DFT results

formula & case & method & remark & result \\
\hline
Al2O3 on Ge(001) & O atom (bonded to 1 Ge at 1.84 Å and 2 Al at 1.85 to 1.92 Å; 1.8 Å from the defect's centre; 1.5 Å into the amorphous Al2O3 from the interface) at a Ge dangling bond (backed by three Ge) (charge +1; 0.3 Å into the Ge from the interface) in a stack & PBEsol ΔSCF on HSE06 geometries & atoms' shifts narrowly missed their lab check; one small model of the interface; includes a wider rearrangement of the stack; a final state kept from drawing electrons into an empty level & defect-induced shift in the O 1s binding energy of the same atom 1.95 eV; initial-state O 1s binding energy shift relative to the same atom in the defect-free structure 2.67 eV; final-state component of the O 1s CLS vs. the same atom in the defect-free cell -0.72 eV \\
amorphous indium-gallium oxide (1:2 In:Ga) & O atom (neighbours Ga at 1.86 Å (which has 5 O), Ga at 1.93 Å (5 O), In at 2.44 Å (6 O); 2.87 Å from the defect) at an O vacancy (charge +2; the missing O was bonded to 1 In and 2 Ga; nearest metals Ga at 2.1 Å, Ga at 2.4 Å, Ga at 2.8 Å, In at 3.2 Å and Ga at 3.4 Å), 1 eV broadening, energies calibrated against the measured ZnO peak & r2SCAN with a full core hole & not checked against measurements; a learned potential made the glass; includes a lasting rearrangement of the glass & O K-edge absorption cross section at the 1st of 4 peaks 0.88 Mb; O K-edge XAS peak cross-section (peak 2 of 4) 0.88 Mb; oxygen K-edge X-ray absorption cross section at peak 3 of 4 0.70 Mb; O K-edge absorption cross section at the 4th of 4 peaks 0.44 Mb \\
EtOH adsorbed on chlorinated α-Al2O3(0001), with 5.1 terminal Cl and 5.1 bridging OH per nm² & coverage 0.73 per nm², intact & RPBE-D3//r2SCAN+rVV10 & not checked against measurements & adsorption energy (negative if bound) -0.86 eV \\
bare Ru(0001) & C atom (bonded to 2 H, O and C; one of 3 alike) of intact adsorbed (3-aminopropyl)triethoxysilane, coverage 0.63 per nm² & PBEsol ΔSCF on r2SCAN+rVV10 geometries & its lab check passed, but had no case like this & C 1s BE (vs. EF, one-point calibration to experiment) 286.47 eV \\
unsaturated bond on a Ge atom bonded to three other Ge atoms, close to the interface of HfO2 on Ge(001) & 0.7 Å into the Ge from interface 2, the lower (001) face of Ge against HfO2, total charge 0, reaction: Ge-H + HF → Ge-F + H2 & r2SCAN+rVV10 & one path at one site in one model; an end point may not be fully relaxed; more than one step, with one saddle converged; the path dips below its start; HSE06 and r2SCAN have different tops; not checked against measurements & forward energy barrier 1.38 eV \\
hydroxylated (-111) surface of monoclinic HfO2 with 2.3 terminal OH/nm² and 2.3 bridging OH/nm² & band of the S-O stretch of O bonded to S (one mode per cell) at the reacting site after the step OH* + MeSO3H → O3SMe* + H2O, slab model with a cell area of 1.3 nm² & PBEsol & such values missed their lab check in r2SCAN+rVV10; the product may have lower forms & harm. freq. 1220 cm-1 \\
scandium at the (001) twist boundary (Σ5) of fcc copper & solute in place of Cu, solute density per area 1.56 nm⁻² & r2SCAN & - & closest Sc-Cu approach 2.70 Å; Bader charge on the scandium solute 1.58 e; segregation-induced normal expansion of the grain boundary, relative to the undecorated boundary 0.11 Å \\
amorphous In2O3 (a-In2O3) & O atom (bonded to 4 In; 2.59 Å from the defect) at an O vacancy holding two H (charge 0; as two H on metals; the missing O was bonded to 4 In; nearest metals In at 2.1 Å, In at 2.2 Å, In at 2.4 Å, In at 2.9 Å and In at 3.9 Å) & LAK on r2SCAN geometries & such values missed their lab check; a learned potential made the glass & ¹⁷O C_Q 2.36 MHz \\
amorphous SiO2 with 4.1 Si-CH3 per nm² & one impact of a neutral 25 eV H atom, incident along the normal, on a line that passes 0.98 Å from H 1.2 Å above the top and 1.54 Å from H 1.4 Å above the top, slab at 0 K, depths below the host's highest atom, negative above it & r2SCAN molecular dynamics & one trajectory, not a mean; a learned potential made the glass & kinetic energy carried by the projectile 0.1 fs into the trajectory 25.02 eV; kinetic energy carried by the projectile 1 fs into the trajectory 25.01 eV; kinetic energy carried by the projectile 2 fs into the trajectory 24.89 eV; kinetic energy carried by the projectile 2.9 fs into the trajectory 24.45 eV; kinetic energy carried by the projectile 3.8 fs into the trajectory 23.53 eV; kinetic energy carried by the projectile 4.7 fs into the trajectory 23.13 eV \\
gas-phase reaction MoOCl3 + CH3CH(CH3)OH → MoO(CH3CH(CH3)O)Cl2 + HCl & - & ωB97M-V//ωB97X-D3(BJ) & this method missed its lab check on transition metals' reaction enthalpies & enthalpy of reaction at 298 K -13.4 kJ/mol; molar Gibbs energy change on reaction at 100 °C and a pressure of 1 bar 2.7 kJ/mol; molar Gibbs energy change on reaction at 200 °C and a pressure of 1 bar 7.4 kJ/mol; molar Gibbs energy change on reaction at 300 °C and a pressure of 1 bar 11.9 kJ/mol; molar Gibbs energy change on reaction at 400 °C and a pressure of 1 bar 16.4 kJ/mol \\
atomic H adsorbed on Si-terminated Mo3Si(110) precovered with 14.8 H per nm² & 1.35 nm² cell & rev-vdW-DF2 & - & net Bader charge of the adsorbate -0.60 e; work function change upon adsorption, ΔΦ -0.07 eV; highest-frequency harmonic mode of the adsorbate 2064 cm-1 \\
reaction Ta(Cp)* → Ta* + (Cp)* on Si-terminated TaSi2(10-12) precovered with 15.7 Si per nm² & periodic surface cell of 1.53 square nanometres & optB88-vdW//rev-vdW-DF2 & the same calculation in rev-vdW-DF2 missed its lab check on clean surfaces' barriers; the surface itself rearranges; the layer has a lower arrangement that the search missed; the layer is metastable; DFT didn't follow the whole path & transition-state energy relative to the adsorbed reactant 3.15 eV \\